Computed values

- Ir2NiPtCu6 (Pm): PET-OMat-S (machine-learned potential) B_0 191 GPa
- RuFeV2 (No. 47), m/n superlattice, m = 3, n = 3: PET-OMat-S (machine-learned potential) B_0 218 GPa
- RhCuCo4Ti2 (No. 123), m/n superlattice, m = 1, n = 1: MACE-MPA-0 (machine-learned potential) B_0 209 GPa
- LiSrP (No. 187): PET-OMat-S (machine-learned potential) B_0 41 GPa
- In4Rh2YLa (No. 12), m/n superlattice, m = 2, n = 2: PET-OMat-S (machine-learned potential) B_0 81 GPa
- Hf4Sc2AsP (No. 12), m/n superlattice, m = 2, n = 2: SevenNet-l3i5 (machine-learned potential) B_0 113 GPa
- ordered PbSe0.5S0.5 (No. 123), m/n superlattice, m = 1, n = 1: PBEsol B_0 57 GPa
- AlLaTeSe (No. 6), m/n superlattice, m = 1, n = 1: PET-OMAD-S (machine-learned potential) B_0 53 GPa
- CoTaZr (No. 69): EAM (force field) B_0 156 GPa
- Cu3SrSi (No. 129): SevenNet-0 (machine-learned potential) B_0 74 GPa
- Ti2TaMoCu2 (P4mm), 1 + 1 superlattice: EAM (force field) B_0 125 GPa
- Ba2Cu2BiAs (P-6m2), 1 + 1 superlattice: PET-MAD-S 1.6 (machine-learned potential) B_0 50 GPa
- PtNiCo6 (No. 123), m/n superlattice, m = 1, n = 1: EAM (force field) B_0 181 GPa
- RhAl2Cu2 (P4/m), 1 + 1 superlattice: MACE-MPA-0 (machine-learned potential) (remark: doubtful: it relaxed to a cell whose proportions differ from the given one's by over 8%) B_0 153 GPa
- RbCsBr2Cl4 (No. 166), m/n superlattice, m = 1, n = 1: SevenNet-l3i5 (machine-learned potential) B_0 9 GPa
- InSmSe2 (No. 166): PET-OMat-S (machine-learned potential) B_0 36 GPa
- Ga2In2AsPSb2 (No. 3), m/n superlattice, m = 1, n = 1: PBEsol B_0 55 GPa
- Ru2BiSb (P21/c), 2 + 2 superlattice: SevenNet-0 (machine-learned potential) B_0 122 GPa
- Fe7ZrHf (No. 8), m/n superlattice, m = 1, n = 1: PET-OMat-S (machine-learned potential) B_0 150 GPa
- GaPd (No. 221): PET-OMat-S (machine-learned potential) B_0 129 GPa
- B2 Mo0.5W0.5 (No. 221), m/n superlattice, m = 1, n = 1: WC B_0 308 GPa
- GaAgSeS (No. 115), m/n superlattice, m = 2, n = 2: PBEsol B_0 66 GPa
- ordered Mg0.5Zn0.5O (No. 123), m/n superlattice, m = 1, n = 1: rigid-ion Morse (force field) B_0 178 GPa
- orthorhombic silicon(IV) sulfide: rev-vdW-DF2 (remark: doubtful: it relaxed to a cell whose proportions differ from the given one's by over 8%) B_0 17 GPa
- GaAlTiCd (No. 47), m/n superlattice, m = 1, n = 1: PBEsol B_0 106 GPa
- PtMnFe2 (No. 187): PET-OMat-S (machine-learned potential) B_0 330 GPa
- GaAlIn2Zr4 (No. 65), m/n superlattice, m = 1, n = 1: MACE-MPA-0 (machine-learned potential) B_0 98 GPa
- Pt2NbTiSi2 (No. 26), m/n superlattice, m = 1, n = 1: PET-OMat-S (machine-learned potential) B_0 202 GPa
- CoFeMn (No. 65), m/n superlattice, m = 1, n = 1: PET-OMat-S (machine-learned potential) B_0 165 GPa
- MgAgCaSr (No. 2), m/n superlattice, m = 2, n = 2: PET-MAD-S 1.6 (machine-learned potential) (remark: doubtful: it relaxed to a cell whose proportions differ from the given one's by over 8%) B_0 25 GPa
- ordered Hf1.5Ti1.5Au (No. 51), m/n superlattice, m = 2, n = 2: PET-OMat-S (machine-learned potential) B_0 117 GPa
- Ga2Pt2NiTi (No. 38): PET-OMat-S (machine-learned potential) B_0 161 GPa